[r²SCAN] CuGaSeTe [I2₁2₁2₁]: volume per atom = 24.5 A^3/atom
[SevenNet-0 (machine-learned potential)] VFeSb [P6₃/mmc], +1.5% strain applied along the [1-100] axis (remark: doubtful: the cells may differ in a second way, such as a distortion that only some of them made, so their differences needn't come from the stated change): volume per atom = 14.6 A^3/atom